Computed values

Calculations on S incorporated on the Se sublattice (next to 3 Cd and 1 Mg) in ordered Mg0.125Cd0.75Zn0.125Se (space group I-4m2) (1 in every 16 substituted) with SevenNet-l3i5 (machine-learned potential) (remark: doubtful) yield a substitutional energy of -0.11 eV.
Calculations on Ta2NbC3 (space group P-3m1) with r2SCAN yield an a-axis lattice constant of 3.161 Å, a lattice constant c of 7.755 Å, a crystallographic density D_x of 12.15 g/cm³, a mean nearest-neighbor separation of 2.228 Å and a shortest interatomic distance d_min of 2.220 Å.
With optB86b-vdW, we obtain for GaCdNO (110) (space group Pca21) (film thickness 8.9 Å) an ionization energy of 5.56 eV.
With r²SCAN+rVV10, we obtain for a neutral vacant Mn site in Al5Mn (space group P-62m) (supercell size: 36 atoms, chemical potential limit: Mn-rich) (remark: doubtful: the cells may be in different spin or electronic states, so their differences needn't come from the stated change) a defect formation energy of 1.81 eV.
With PBEsol, we obtain for AlCo3Ti2 (space group Cmmm) a formation enthalpy of -0.51 eV/atom.
Calculations on AlTaY (100) (space group P4/nmm) (film thickness 10.1 Å) with HSE06 (remark: doubtful: it includes the strain energy of another functional's geometry) yield a surface formation energy of 1.75 J/m^2.
Calculations on Pd incorporated on the Cu sublattice in wurtzite-stannite MnCu2SiSe4 (1 in every 8 substituted) with mBJ yield a total spin magnetic moment of the cell of 19 μB and a maximum atom-resolved spin moment of 4.246 μB.
With HSE06, we obtain for FeHf4Si (space group P4/mcc) a density of states N(E) averaged over approximately E_F ± 0.4 eV of 0.673 states/eV per atom.
Calculations on ordered In0.4Ga0.6P0.2Sb0.8 (11-20) (space group R3m) (film thickness 6.5 Å) with HSE06 (remark: doubtful: it includes the strain energy of another functional's geometry) yield a surface formation energy of 0.43 J/m^2.
With r2SCAN, we obtain for a neutral Ni antisite on the Au site in AuNi4Tb (space group F-43m) (supercell size: 24 atoms) a density of states N(E) averaged over approximately E_F ± 0.4 eV of 1.193 states/eV per atom, an electron spin polarization in an energy window around E_F of -55.63 %, a total spin magnetic moment of the cell of 30.52 μB and a maximum atom-resolved spin moment of 5.895 μB.
With GAM, we obtain for the (001) surface of TiVSi4 (space group C2/m) (7.1 Å film) an E_vac − E_F of 4.30 eV.
With PBEsol, we obtain for AgAuCa6 (space group I4/mmm) a volume per atom of 31.6 Å³ per atom.
With r²SCAN+rVV10, we obtain for CuNi2 (space group I41/amd) a computed VBM–CBM gap of 0.00 eV.
Calculations on Nb2Sn2PtS10 (space group Cm) with r²SCAN+rVV10 yield a volume per atom of 21.9 Å³ per atom.
Calculations on the (110) surface of SrSnS2 (space group P21/m) (8.8 Å film) with LDA (remark: doubtful: it includes the strain energy of another functional's geometry) yield a surface formation energy of 0.38 J/m^2.
Calculations on 3R-TaSe2 (space group R3m) with vdW-DF2 yield a density of states N(E) averaged over approximately E_F ± 0.4 eV of 0.694 states/eV per atom.
Calculations on Ca2LaAu2 (space group P4/mbm) with HSE06 yield a computed VBM–CBM gap of 0.00 eV.
In the lab, BiPO4 (monoclinic, P21/c) shows a formation enthalpy of -1173 kJ/mol. Calculations on bismuth phosphate (space group Cmcm) with r2SCAN yield a formation enthalpy of -2.09 eV/atom.
With PBEsol, we obtain for Cd2MgZn3S6 (space group Pm) a volume per atom of 21.6 Å³ per atom.
Calculations on Bi incorporated on the Se sublattice (site 1 of 2) in ordered PbS0.625Se0.375 (space group P-1) (1 in every 6 substituted) with HSE06 yield a computed largest gap near E_F of 0.344 eV and a computed E_gap (HOMO-LUMO) of 0.000 eV.
Calculations on a neutral vacant Mo site (site 1 of 2) in molybdenum mononitride (space group P63/mmc) (supercell size: 32 atoms) with PBEsol yield a density of states N(E) averaged over approximately E_F ± 0.4 eV of 0.385 states/eV per atom.
With AM05, we obtain for AuPd5 (100) (space group C2/m) (film thickness 6.8 Å) a density of states N(E) averaged over approximately E_F ± 0.2 eV of 2.210 states/eV per atom.
Calculations on Sn2InAu (11-20) (space group R3m) (film thickness 6.5 Å) with LDA (remark: doubtful) yield a density of states N(E) averaged over approximately E_F ± 0.2 eV of 0.245 states/eV per atom.
Calculations on double perovskite PtNiLa2O6 (010) (film thickness 11.3 Å) with HSE12s yield an electron affinity of 4.89 eV.